Relaxed structures from a DFT study of interstitial Zn in GaAl7N8 (Cm)

They can include metastable forms and reference structures, such as a clean host or a free molecule. Learned potentials proposed many of the starting structures, and made any amorphous part.

A periodic cell (Al28Ga4N32Zn, charge -2), relaxed in r2SCAN:
65
Lattice="-5.0094 -6.2314 -5.3961 5.0094 -6.2314 5.3961 -5.0098 -6.2314 5.3975" pbc="T T T"
Al -4.878 -7.888 -2.786
N -4.612 -6.221 -1.938
N -4.394 -9.422 -1.831
Al -2.535 -9.391 -1.795
Al -2.437 -6.224 -1.844
Al -5.005 -12.453 0.023
N -1.987 -12.453 0.016
Ga -5.012 -9.382 -0.008
N -6.932 -9.335 -0.047
N -1.903 -9.31 -0.007
N -2.75 -6.209 -0.043
N -1.907 -3.125 0.007
Al -4.657 -6.224 0.093
Ga -0.38 -6.257 0.55
Al -7.551 -10.869 0.801
N 0.615 -10.865 0.797
N 0.603 -1.591 0.809
Al -2.496 -10.882 0.937
N 0.795 -7.919 0.949
Al -2.547 -7.781 0.943
Al -2.572 -4.647 0.94
N 0.771 -4.563 0.926
N -4.416 -10.96 0.989
N -4.422 -7.905 1.004
N -7.124 -14.117 2.599
N -1.743 -14.093 2.637
N -7.132 -10.79 2.598
N -1.698 -10.781 2.603
Al 0.163 -10.779 2.602
Al -0.037 -4.729 2.647
Al -5.222 -14.018 2.714
Al -5.238 -10.881 2.693
Al -5.005 -7.809 2.735
Al -0.041 -7.727 2.651
N -1.955 -4.631 2.739
N -1.963 -7.819 2.755
N -4.391 -6.221 3.545
N -4.444 -15.494 3.594
Al -2.52 -15.503 3.578
Al -1.612 -12.432 3.598
N -4.455 -9.412 3.592
Al -2.523 -9.419 3.576
N 0.622 -9.252 3.584
Al 2.477 -9.281 3.61
Al -2.501 -6.224 3.585
N 0.596 -6.224 3.635
Al 2.488 -6.224 3.607
N -5.522 -12.46 3.751
Zn -3.727 -12.294 4.158
Al -4.994 -15.526 5.386
Al -5.002 -9.387 5.384
N -1.935 -9.353 5.354
Ga -0.013 -9.288 5.398
N -1.901 -6.227 5.388
Ga 4.966 -6.226 5.365
N -1.556 -12.47 5.564
Al -2.546 -7.814 6.204
Al -2.359 -14.003 6.312
Al -2.364 -10.925 6.304
Al 2.503 -7.782 6.343
N 0.569 -10.772 6.404
N 0.589 -7.709 6.394
N -1.881 -10.916 8.149
Al -0.004 -10.863 8.136
N -1.872 -13.994 8.155

A periodic cell (Al28Ga4N32Zn, charge -1, atomic moments summing to 0.6 μB), relaxed in r2SCAN with forces of up to 0.12 eV/Å left:
65
Lattice="-5.0094 -6.2314 -5.3961 5.0094 -6.2314 5.3961 -5.0098 -6.2314 5.3975" pbc="T T T"
Al -4.847 -7.888 -2.774
N -4.537 -6.222 -1.868
N -4.394 -9.421 -1.814
Al -2.537 -9.404 -1.79
Al -2.425 -6.225 -1.835
Al -5.008 -12.454 0.028
N -1.988 -12.453 0.013
Ga -5.035 -9.378 -0.003
N -6.964 -9.318 -0.033
N -1.911 -9.331 -0.003
N -2.523 -6.222 0.047
N -1.911 -3.11 0.007
Al -4.649 -6.225 0.117
Ga -0.395 -6.236 0.41
Al -7.556 -10.872 0.807
N 0.613 -10.862 0.808
N 0.606 -1.587 0.817
Al -2.495 -10.898 0.949
N 0.692 -7.854 0.925
N 0.688 -4.602 0.918
N -4.422 -10.953 0.99
N -4.416 -7.888 0.991
Al -2.571 -7.852 0.967
Al -2.574 -4.594 0.966
N -7.134 -14.121 2.612
N -1.713 -14.086 2.643
N -7.145 -10.786 2.612
N -1.68 -10.797 2.619
Al 0.186 -10.782 2.617
Al -5.235 -14.041 2.697
Al -5.252 -10.856 2.682
Al -5.024 -7.8 2.727
N -1.939 -7.812 2.739
Al -0.03 -7.734 2.682
Al -0.029 -4.715 2.678
N -1.937 -4.632 2.736
N -4.395 -6.222 3.54
N -4.447 -15.506 3.586
Al -2.516 -15.496 3.579
Al -1.569 -12.438 3.625
N -4.454 -9.399 3.585
Al -2.514 -9.419 3.575
N 0.621 -9.251 3.591
Al 2.474 -9.27 3.615
Al -2.502 -6.222 3.583
N 0.59 -6.222 3.636
Al 2.483 -6.222 3.607
N -5.503 -12.456 3.71
Zn -3.701 -12.338 4.032
Al -5.011 -15.54 5.379
Al -5.012 -9.37 5.38
N -1.957 -9.363 5.363
Ga -0.027 -9.296 5.399
N -1.905 -6.225 5.388
Ga 4.965 -6.224 5.365
N -1.555 -12.464 5.572
Al -2.547 -7.809 6.209
Al -2.411 -13.978 6.301
Al -2.411 -10.941 6.294
N 0.589 -10.793 6.387
Al 2.509 -7.771 6.35
N 0.588 -7.719 6.391
N -1.895 -13.991 8.134
N -1.897 -10.919 8.13
Al -0.016 -10.873 8.124

A periodic cell (Al28Ga4N32Zn, charge +1, atomic moments summing to 0.7 μB), relaxed in r2SCAN with forces of up to 0.16 eV/Å left:
65
Lattice="-5.0094 -6.2314 -5.3961 5.0094 -6.2314 5.3961 -5.0098 -6.2314 5.3975" pbc="T T T"
Al -4.918 -7.79 -2.695
N -4.365 -9.363 -1.809
Al -2.48 -9.364 -1.779
N -4.406 -6.236 -1.795
Al -2.507 -6.227 -1.801
N -6.896 -12.403 -0.045
Al -5.036 -12.406 -0.026
N -6.964 -9.363 -0.015
Ga -5.014 -9.362 0.012
N -1.893 -9.364 0.012
Al 0.004 -9.364 0.006
Al -5.036 -6.319 -0.025
N -1.968 -6.236 -0.003
Al -7.525 -10.904 0.897
N -4.389 -10.941 0.928
Al -2.501 -10.915 0.886
N 0.61 -10.891 0.902
N -4.389 -7.784 0.928
Al -2.501 -7.812 0.885
N 0.61 -7.838 0.903
Al -2.749 -4.799 0.874
N 0.809 -4.778 0.946
N 0.808 -1.486 0.945
Zn -1.054 -3.13 1.186
N -1.909 -14.062 2.627
N -1.91 -4.665 2.628
N -1.885 -10.959 2.666
N -6.91 -10.908 2.699
Al -4.999 -10.908 2.711
Al -0.006 -10.945 2.664
Al -4.999 -7.819 2.711
N -1.885 -7.768 2.665
Al -0.006 -7.782 2.664
Al 0.09 -4.705 2.7
N -6.9 -14.025 2.759
Al -5.034 -14.024 2.758
Al -2.399 -9.363 3.469
N 0.516 -9.363 3.491
N -4.417 -15.595 3.595
Al -2.532 -15.595 3.604
N -4.381 -12.47 3.559
Al -2.492 -12.489 3.575
N -4.315 -9.364 3.555
Al 2.433 -9.364 3.556
N -4.381 -6.257 3.558
N 0.604 -6.259 3.6
Al 2.502 -6.269 3.594
Al -2.492 -6.239 3.575
N -1.886 -12.555 5.35
Ga -5.005 -12.468 5.395
Al -4.111 -9.364 5.394
N -2.075 -9.364 5.379
Ga 0.051 -9.363 5.363
N 2.488 -9.363 5.4
Ga -5.006 -6.259 5.392
N 3.041 -6.259 5.393
Al -2.515 -14.054 6.293
Al -2.315 -11.032 6.34
N 0.403 -11.011 6.335
Al -2.316 -7.696 6.34
N 0.402 -7.714 6.335
Al 2.258 -7.695 6.27
N -1.901 -14.051 8.095
N -1.89 -10.934 8.156
Al -0.024 -10.934 8.154

A periodic cell (Al28Ga4N32Zn), relaxed in r2SCAN with forces of up to 0.22 eV/Å left:
65
Lattice="-5.0094 -6.2314 -5.3961 5.0094 -6.2314 5.3961 -5.0098 -6.2314 5.3975" pbc="T T T"
Al -5.059 -7.779 -2.677
N -4.378 -9.32 -1.85
Al -2.366 -3.093 -1.92
Al -2.491 -9.351 -1.805
N -4.412 -6.222 -1.817
Al -2.496 -6.225 -1.833
N -1.857 -6.31 -0.081
N -6.95 -12.425 -0.017
Al -5.029 -12.448 -0.009
Ga -5.02 -9.368 -0.018
N -1.891 -9.351 -0.014
N -6.963 -9.32 -0.003
Al -4.965 -6.307 0.007
N -1.922 -3.143 -0.021
Al -7.528 -10.875 0.876
N -4.403 -10.93 0.893
Al -2.521 -10.893 0.883
N 0.604 -10.879 0.882
N -4.386 -7.833 0.896
Al -2.501 -7.796 0.874
N 0.638 -7.817 0.914
N 0.531 -4.662 0.933
N 0.435 -1.512 0.933
N -4.062 -5.096 1.039
Al -2.251 -4.804 0.963
N -6.912 -14.021 2.625
Al 0 -10.899 2.644
N -1.928 -14.007 2.724
N -6.884 -10.932 2.652
Al -5 -10.903 2.661
N -1.899 -10.862 2.687
N -1.905 -7.771 2.674
Al 0.002 -7.79 2.692
Al -4.995 -7.745 2.664
Al 0.04 -4.671 2.74
Al -4.93 -13.959 2.769
N -1.825 -4.653 2.767
N 0.732 -9.353 3.374
N -4.493 -9.331 3.535
Al -2.579 -9.305 3.541
N -4.407 -6.201 3.55
N -4.394 -15.561 3.619
Al -2.509 -15.573 3.6
N -4.34 -12.405 3.569
Al -2.463 -12.419 3.594
Al 2.466 -6.251 3.6
Al -2.516 -6.208 3.575
N 0.577 -6.25 3.6
Zn 0.887 -9.911 5.15
Ga 4.931 -6.175 5.335
Al -4.998 -15.572 5.396
Ga -4.963 -12.494 5.377
N -1.876 -12.415 5.398
Al -4.947 -9.327 5.376
N -2.414 -9.216 5.374
N 3.016 -6.222 5.386
Al -2.491 -13.99 6.285
Al -2.583 -10.903 6.306
Al 2.511 -7.777 6.306
Al -2.752 -7.615 6.273
Ga -0.784 -9.088 6.363
N 0.632 -7.632 6.361
Al -0.005 -10.86 7.995
N -1.868 -13.971 8.058
N -1.974 -10.94 8.118

A periodic cell (Al56Ga8N64Zn), relaxed in r2SCAN:
129
Lattice="-10.0192 -6.2314 0.0014 10.0192 -6.2314 -0.0014 -0.0004 -6.2314 10.7936" pbc="T T T"
Ga 0.004 -12.457 0.019
Ga -5 -9.344 0.008
N -1.895 -9.346 0.01
Al 0.012 -9.338 0.007
N -6.905 -6.237 0.003
Al -5.002 -6.234 0.002
N -1.962 -6.236 0.012
N 3.112 -6.227 -0.001
Al 5.017 -6.228 0.002
Al 0.016 -3.123 0.016
N 3.074 -3.116 0.014
Al -2.498 -10.898 0.909
N 0.623 -10.877 0.906
Al 2.514 -10.914 0.891
Al -7.511 -7.79 0.904
N -4.386 -7.753 0.922
Al -2.494 -7.79 0.912
N 0.618 -7.807 0.92
Al 2.506 -7.772 0.892
N 5.641 -7.753 0.913
Al 7.53 -7.787 0.902
N -4.381 -4.699 0.903
Al -2.491 -4.664 0.894
Al 2.507 -4.677 0.907
N 5.632 -4.71 0.922
N 0.616 -4.645 0.931
N 0.616 -1.589 0.929
N -1.891 -10.879 2.708
Al 0.006 -10.906 2.667
N 3.16 -10.932 2.668
Al -10.009 -7.795 2.703
N -6.915 -7.789 2.688
Al -5.023 -7.787 2.683
N -1.883 -7.789 2.7
Al 0.013 -7.792 2.702
Al 5.047 -7.763 2.687
N 8.125 -7.779 2.701
N 3.157 -7.748 2.672
Al -4.973 -4.683 2.676
N -1.895 -4.653 2.692
Al 0.007 -4.671 2.699
N 3.103 -4.686 2.697
Al 4.997 -4.678 2.691
N 0.74 -9.355 3.392
Al 2.637 -9.333 3.48
N -4.356 -6.237 3.531
N 0.599 -12.462 3.592
Al 2.51 -12.469 3.572
Al -2.471 -12.442 3.605
Al -7.488 -9.352 3.598
N -4.463 -9.345 3.558
Al -2.56 -9.319 3.564
N 5.595 -9.342 3.587
Al 7.508 -9.334 3.585
Al -2.471 -6.221 3.575
N 0.583 -6.231 3.602
Al 2.488 -6.229 3.59
N 5.654 -6.218 3.563
N 0.628 -3.119 3.555
Zn 0.872 -9.9 5.164
N 3.119 -12.52 5.337
Ga -5.006 -6.215 5.342
Al 0.036 -12.553 5.413
N -1.884 -12.436 5.412
N -6.904 -9.366 5.393
N 3.083 -9.38 5.385
Al -4.977 -9.344 5.391
Al 5.02 -9.337 5.39
N 8.05 -9.326 5.384
N -2.354 -9.225 5.391
N -1.937 -6.185 5.393
Al -0.011 -6.211 5.401
N 3.046 -6.245 5.384
Ga 4.986 -6.237 5.386
Ga -0.009 -3.143 5.385
N 0.616 -14.073 6.318
Al -2.5 -14.002 6.308
Al 2.516 -14.044 6.292
Al -7.513 -10.907 6.299
N -4.454 -10.897 6.331
Al -2.58 -10.92 6.322
N 5.606 -10.863 6.319
Al 7.508 -10.865 6.299
Al 2.499 -7.782 6.312
N 5.62 -7.82 6.315
Al -2.725 -7.627 6.295
N 0.607 -4.701 6.321
N 0.911 -11.318 6.446
Al 2.712 -11.041 6.383
Ga -0.773 -9.112 6.426
N -4.536 -7.769 6.357
N 0.634 -7.635 6.371
Al -0.01 -10.86 8.032
Al 0.007 -17.123 8.098
N -1.897 -14.017 8.097
Al 0.01 -14.003 8.099
N 3.069 -14.012 8.111
Al 4.952 -14.005 8.132
N -6.922 -10.896 8.102
Al -5.025 -10.907 8.109
N -1.971 -10.947 8.136
Al 5.068 -10.901 8.133
N 8.119 -10.904 8.092
N -1.898 -7.784 8.053
N 3.116 -7.798 8.1
Al 5.014 -7.794 8.099
N 3.198 -10.906 8.164
Al 0.084 -7.746 8.195
Al -2.468 -15.57 9.002
N 0.58 -15.569 9.001
Al 2.477 -15.575 8.993
Al -7.481 -12.456 9
N -4.438 -12.472 9
Al -2.533 -12.487 9.014
N 5.627 -12.471 9.006
Al 7.52 -12.454 8.995
N 0.598 -12.438 8.971
Al 2.485 -12.449 9.004
Al -2.513 -9.359 8.998
Al 2.531 -9.355 9.01
N -4.406 -9.334 8.953
N 0.646 -9.339 9.049
N 5.662 -9.335 8.967
N 0.642 -6.188 8.997
N 3.05 -15.574 10.792
Ga 5.003 -15.572 10.792
Ga -0.011 -12.456 10.787
N 8.073 -12.459 10.79
N -1.895 -9.336 10.787

A periodic cell (Al28Ga4N32Zn, charge -4), relaxed in r2SCAN with forces of up to 0.53 eV/Å left:
65
Lattice="-5.0094 -6.2314 -5.3961 5.0094 -6.2314 5.3961 -5.0098 -6.2314 5.3975" pbc="T T T"
Al -4.971 -7.766 -2.636
Al -2.203 -3.099 -1.888
N -4.386 -9.349 -1.817
Al -2.509 -9.329 -1.782
N -4.43 -6.171 -1.771
Al -2.517 -6.177 -1.754
N -7.066 -12.311 -0.01
Ga -5.054 -9.393 0.003
N -1.927 -9.357 0.017
N -7 -9.29 0.04
Al -0.022 -9.325 0.005
Al -5.025 -6.251 0.033
N -1.871 -6.27 -0.019
N -1.768 -3.118 -0.001
N -4.44 -10.978 0.844
Al -2.559 -10.95 0.864
N 0.557 -10.863 0.868
Al -7.584 -10.829 0.942
N -4.41 -7.813 0.853
Al -2.522 -7.77 0.875
N 0.571 -7.828 0.969
Al -2.238 -4.723 0.969
N 0.498 -4.74 1.011
N 0.503 -1.458 0.986
N -4.03 -13.681 1.137
N -4.026 -5.078 1.058
Al -5.075 -14.084 2.571
Al -4.98 -10.983 2.63
Al -0.025 -10.885 2.633
Al -4.982 -7.72 2.63
N -6.834 -10.974 2.667
N -1.936 -10.895 2.671
N -1.965 -7.766 2.673
N -7.039 -13.956 2.813
N -1.809 -14.024 2.803
Al 0.028 -4.708 2.786
N -1.833 -4.625 2.796
Al -0.027 -7.877 2.878
N 1.009 -9.416 3.123
N -4.556 -9.344 3.43
N -4.416 -6.172 3.496
N -4.418 -15.553 3.624
Al -2.525 -15.549 3.625
N -4.386 -12.48 3.586
Al -2.517 -12.472 3.59
Al -2.596 -9.327 3.557
N 0.603 -6.263 3.633
Al -2.546 -6.176 3.587
Al 2.487 -6.232 3.616
Zn 0.786 -10.094 4.929
Ga -4.981 -12.514 5.395
N -1.935 -12.441 5.424
Al -4.75 -9.342 5.399
N -2.827 -9.345 5.353
Al -0.094 -6.455 5.415
N 3.126 -6.197 5.352
Ga -0.788 -8.873 5.718
Al -2.563 -13.991 6.345
Al -2.565 -10.872 6.322
Al 2.702 -7.759 6.337
Al -2.584 -7.673 6.335
Al -0.048 -10.741 7.9
N -1.833 -13.925 8.065
N -1.973 -10.904 8.126
Ga 0.014 -12.408 10.707

A periodic cell (Al56Ga8N64Zn, charge -4), relaxed in r2SCAN with forces of up to 0.18 eV/Å left:
129
Lattice="-10.0192 -6.2314 0.0014 10.0192 -6.2314 -0.0014 -0.0004 -6.2314 10.7936" pbc="T T T"
Ga -9.999 -6.227 0.005
N -6.874 -6.228 0.009
Al -4.964 -6.235 0.037
N -1.935 -6.229 0.016
N 3.088 -6.233 0.018
N 8.089 -6.231 0.002
Al 5.004 -6.231 0.122
Al 2.45 -7.837 0.843
Al -2.474 -10.894 0.912
N 0.68 -10.869 0.902
Al 2.568 -10.902 0.907
Al -7.46 -7.789 0.904
Al -2.473 -7.803 0.911
N 0.578 -7.845 0.862
N 5.666 -7.838 0.857
Al 7.535 -7.794 0.913
N -4.373 -4.708 0.947
Al -2.475 -4.662 0.913
N 0.576 -4.618 0.864
Al 2.449 -4.633 0.857
N 5.682 -4.638 0.868
N 0.672 -1.588 0.9
N -4.373 -7.756 0.955
Al 4.813 -7.949 2.528
Al 4.84 -4.526 2.532
N -1.74 -10.859 2.643
N 2.919 -8.046 2.574
N 8.264 -7.817 2.646
N 2.93 -4.412 2.58
Al 0.102 -10.88 2.682
N 3.161 -10.944 2.715
Al -9.929 -7.803 2.68
Al -4.957 -7.773 2.727
N -1.876 -7.824 2.694
Al 0.047 -7.808 2.677
N -6.863 -7.738 2.712
Al -4.951 -4.688 2.729
Al 0.045 -4.654 2.676
N -1.875 -4.638 2.69
N 4.491 -6.228 2.801
N 0.576 -6.23 3.427
Al 2.715 -6.225 3.421
N 0.656 -12.459 3.596
Al 2.558 -12.457 3.608
Al -2.121 -12.445 3.635
N -4.397 -9.359 3.577
Al -2.477 -9.395 3.583
N 0.639 -9.368 3.598
Al 2.511 -9.414 3.643
Al -7.512 -9.268 3.628
N 5.63 -9.335 3.574
Al 7.546 -9.297 3.576
N -4.308 -6.233 3.57
Al -2.372 -6.23 3.611
N 0.64 -3.085 3.584
Zn 5.762 -6.31 4.153
Al 0.387 -6.222 5.326
N 2.414 -6.188 5.265
Ga 0.027 -15.554 5.405
N 3.103 -12.459 5.408
Al -4.932 -9.382 5.406
N -1.906 -9.359 5.38
Ga 0.028 -9.353 5.421
N -6.851 -9.347 5.408
N 3.18 -9.327 5.417
Al 5.107 -9.292 5.421
N 8.134 -9.342 5.358
Ga -4.943 -6.239 5.405
N -1.8 -6.228 5.394
N -1.631 -12.466 5.511
Al 0.19 -12.456 5.457
Ga -5.228 -12.603 6.1
Al -2.381 -14.022 6.323
N 0.734 -14.001 6.349
Al 2.603 -14.038 6.322
Al -7.533 -10.906 6.296
Al -2.428 -10.933 6.294
N 0.735 -10.913 6.349
Al 2.61 -10.869 6.326
N 5.666 -10.911 6.313
Al 7.583 -10.911 6.274
N -4.342 -7.817 6.316
Al -2.423 -7.771 6.277
Al 2.552 -7.726 6.307
N -4.232 -10.725 6.417
N 0.615 -7.816 6.365
N 0.585 -4.621 6.371
N 5.915 -8.168 6.598
Al -0.007 -17.124 8.105
Al -5.034 -13.966 8.107
N -1.782 -14.002 8.146
Al 0.077 -14.014 8.113
N 3.17 -14.029 8.113
Al -5.021 -11.017 8.056
N -6.941 -10.889 8.115
N -1.825 -10.923 8.112
Al 0.053 -10.914 8.1
N 3.167 -10.904 8.119
Al 5.074 -10.887 8.112
N 8.113 -10.899 8.109
Al -4.944 -7.815 8.108
N -1.894 -7.787 8.11
Al 0.012 -7.793 8.099
N 3.047 -7.829 8.167
N -4.373 -9.402 8.938
N 0.621 -15.58 9.002
Al 2.515 -15.587 8.977
Al -2.508 -15.543 8.963
Al -7.495 -12.467 8.994
Al -2.467 -12.469 9.001
N 0.696 -12.457 8.959
Al 2.587 -12.464 8.998
N 5.605 -12.471 9.037
Al 7.503 -12.46 9
Al -2.486 -9.376 8.967
N 0.594 -9.356 9.002
Al 2.493 -9.36 8.996
N 5.629 -9.333 9.002
N 0.619 -6.224 8.964
N -4.34 -12.469 9.1
N 3.083 -15.602 10.75
Ga -4.983 -9.389 10.736
Ga -5 -15.553 10.775
N -1.889 -15.582 10.775
Al -0.002 -15.594 10.769
Ga 0.001 -12.462 10.777
N -1.897 -9.341 10.777
Al -0.007 -9.331 10.773
N 3.067 -9.333 10.767

A periodic cell (Al56Ga8N64Zn, charge -4), relaxed in r2SCAN:
129
Lattice="-10.0192 -6.2314 0.0014 10.0192 -6.2314 -0.0014 -0.0004 -6.2314 10.7936" pbc="T T T"
N -1.886 -9.338 0.001
Al 0.028 -9.343 0
N 8.058 -6.203 0.032
N 0.619 -10.933 0.822
Al -2.498 -10.882 0.908
Al 2.503 -10.925 0.884
Al -7.512 -7.792 0.868
Al -2.484 -7.777 0.89
N 0.594 -7.808 0.931
Al 2.475 -7.793 0.917
N 5.659 -7.755 0.893
Al 7.548 -7.786 0.885
N -4.386 -7.742 0.878
N -4.354 -4.708 0.878
Al -2.463 -4.67 0.881
Al 2.502 -4.685 0.883
N 5.629 -4.711 0.895
N 0.619 -4.64 0.899
N 0.619 -1.61 0.892
N 3.249 -10.984 2.628
Al 0.038 -10.929 2.589
Al -5.013 -7.786 2.647
N -1.858 -10.875 2.674
N -6.909 -7.796 2.652
N -1.911 -7.785 2.659
Al 5.099 -7.757 2.674
N 8.161 -7.784 2.685
N 3.237 -7.74 2.652
Al -4.916 -4.708 2.656
N -1.863 -4.664 2.672
Al 0.048 -4.703 2.688
N 3.114 -4.702 2.661
Al 5.003 -4.683 2.665
Al 0.049 -1.587 2.674
Al 0 -7.886 2.864
N 0.999 -9.444 3.081
Al 2.756 -9.36 3.458
N -4.494 -9.346 3.451
N -4.336 -6.251 3.512
N 5.722 -6.212 3.526
N 0.669 -3.134 3.53
N 0.636 -12.482 3.555
Al 2.558 -12.474 3.557
Al -2.415 -12.428 3.593
Al -7.425 -9.366 3.601
Al -2.544 -9.321 3.567
N 5.651 -9.35 3.558
Al 7.561 -9.346 3.575
Al -2.455 -6.23 3.59
N 0.633 -6.24 3.577
Al 2.52 -6.25 3.579
Zn 0.751 -10.117 4.905
N 3.171 -12.516 5.315
N 3.192 -9.374 5.347
N 3.173 -6.234 5.318
Ga -4.95 -12.453 5.367
Al 0.067 -12.546 5.401
N -1.845 -12.444 5.398
N -6.83 -9.382 5.389
Al -4.737 -9.345 5.396
N -2.777 -9.321 5.355
Al 5.081 -9.332 5.375
N 8.079 -9.297 5.373
Al -0.048 -6.422 5.395
Ga -4.936 -6.215 5.356
N -2.006 -6.084 5.381
Ga 0.028 -3.174 5.37
Ga -0.743 -8.839 5.699
N 0.656 -14.081 6.287
Al 2.577 -14.053 6.264
Al -2.458 -13.983 6.29
Al -7.504 -10.954 6.255
Al 2.729 -10.997 6.327
Al -2.49 -10.855 6.306
N 5.623 -10.832 6.329
Al 7.518 -10.832 6.301
Al 2.664 -7.772 6.298
N 5.678 -7.824 6.305
N 0.604 -4.727 6.273
N 0.971 -11.338 6.438
N -4.427 -10.968 6.387
N -4.484 -7.71 6.4
Al -2.571 -7.675 6.366
N 0.983 -7.404 6.539
Al -0.025 -10.759 7.899
Al -0.081 -7.873 7.941
Al -4.927 -14.023 8.103
N -1.865 -13.999 8.084
Al 0.051 -13.996 8.071
N 3.083 -14.021 8.105
Al 4.984 -13.991 8.133
N -6.94 -10.926 8.088
Al -5.039 -10.93 8.104
N -1.935 -10.899 8.123
N 3.208 -10.891 8.137
Al 5.067 -10.879 8.122
N 8.127 -10.885 8.097
N 3.245 -7.825 8.122
Al 0.026 -4.717 8.056
N -2.022 -7.718 8.23
Al -7.556 -12.521 8.918
N 0.596 -12.418 8.934
N 0.577 -6.272 8.947
Al -2.425 -15.558 8.993
N 0.583 -15.583 8.978
Al 2.48 -15.594 8.973
N -4.384 -12.465 8.999
Al -2.484 -12.444 8.985
Al 2.479 -12.437 8.96
N 5.59 -12.43 9.026
Al 7.485 -12.413 9.041
N -4.431 -9.353 8.959
Al -2.524 -9.327 8.992
N 0.633 -9.34 8.988
Al 2.517 -9.34 8.958
N 5.713 -9.337 8.966
N -6.916 -12.474 10.747
Al 0.018 -9.361 10.745
Ga -0.014 -6.266 10.731
N 3.044 -15.582 10.787
Ga 4.998 -15.578 10.79
Al -5.011 -12.463 10.76
N -1.947 -12.46 10.781
Ga 0.009 -12.473 10.765
N 3.092 -12.476 10.778
Al 4.994 -12.46 10.79
N 3.068 -9.358 10.775
N -1.89 -9.345 10.79
Ga 5.017 -9.342 10.774

A periodic cell (Al28Ga4N32Zn, charge -3, atomic moments summing to 0.6 μB), relaxed in r2SCAN with forces of up to 0.37 eV/Å left:
65
Lattice="-5.0094 -6.2314 -5.3961 5.0094 -6.2314 5.3961 -5.0098 -6.2314 5.3975" pbc="T T T"
Al -5.01 -7.763 -2.642
Al -2.197 -3.099 -1.912
N -4.394 -9.339 -1.822
Al -2.512 -9.33 -1.779
N -4.436 -6.174 -1.782
Al -2.522 -6.181 -1.756
N -6.996 -12.389 0.006
Ga -5.037 -9.368 0.005
N -6.981 -9.31 0.036
N -1.909 -9.35 0.018
Al -0.002 -9.334 -0.001
N -1.879 -6.27 -0.016
Al -5.006 -6.235 0.029
N -1.796 -3.115 -0.01
N 0.58 -10.886 0.844
N -4.412 -10.953 0.858
Al -7.558 -10.861 0.929
Al -2.533 -10.923 0.874
N -4.39 -7.794 0.865
Al -2.503 -7.776 0.887
N 0.594 -7.814 0.923
Al -2.255 -4.718 0.964
N 0.494 -4.736 1.003
N 0.475 -1.455 0.984
Al -5.062 -14.067 2.641
Al -4.972 -10.966 2.64
Al -0.008 -10.894 2.609
Al -4.976 -7.716 2.637
N -6.828 -10.98 2.662
N -1.918 -10.886 2.679
N -1.923 -7.781 2.691
N -7.024 -13.957 2.797
N -1.858 -14.02 2.78
Al 0.009 -7.859 2.769
Al 0.023 -4.703 2.779
N -1.84 -4.64 2.796
N 1.006 -9.399 3.074
N -4.542 -9.338 3.444
N -4.404 -6.168 3.499
N -4.41 -15.556 3.632
Al -2.526 -15.56 3.625
N -4.372 -12.471 3.573
Al -2.499 -12.456 3.604
Al -2.575 -9.329 3.578
N 0.581 -6.283 3.63
Al 2.472 -6.251 3.627
Al -2.528 -6.196 3.595
Zn 0.806 -10.005 4.877
Ga -4.987 -12.5 5.377
N -1.918 -12.427 5.426
Al -4.766 -9.334 5.401
N -2.816 -9.321 5.381
Al -0.043 -6.344 5.418
N 3.081 -6.212 5.379
Ga -0.793 -9.028 5.908
Al -2.539 -13.993 6.329
Al 2.624 -7.777 6.331
N 0.954 -11.24 6.414
Al -2.583 -10.883 6.356
Al -2.644 -7.683 6.358
N 0.847 -7.529 6.474
Al -0.068 -10.737 7.91
N -1.829 -13.924 8.06
N -2.003 -10.928 8.166
Ga -0.025 -12.418 10.7
